First-principles data

compound & system & functional & remark & result \\
\hline
reaction HCOOH* → HCO* + OH* on Ru(10-15) precovered with 0.6 cymene per nm² & 1.69 nm² cell, cymene: p-cymene & harmonic transition-state theory on optB88-vdW//rev-vdW-DF2 & the same calculation in rev-vdW-DF2 missed its lab check on clean surfaces' barriers; an adsorbed state may be short-lived; the search may have missed a lower arrangement of the layer & log10 of the forward rate constant in s⁻¹ (200 °C) 9.5; log10 of the forward rate constant in s⁻¹ (300 °C) 10.2; log10 of the forward rate constant in s⁻¹ (400 °C) 10.7 \\
MoHCl$_3$* dissociation to MoCl$_3$* + H* at the (110) surface of molybdenum & - & harmonic transition-state theory on r2SCAN+rVV10//rev-vdW-DF2 & the same calculation in rev-vdW-DF2 missed its lab check on barriers; further bonds break past the saddle & log10 of the forward rate constant in s⁻¹ (200 °C) 7.0; log10 of the forward rate constant in s⁻¹ (300 °C) 8.1; log10 of the forward rate constant in s⁻¹ (400 °C) 9.0; log10 of the backward rate constant in s⁻¹ (300 °C, per site at unit coverages) 12.4 \\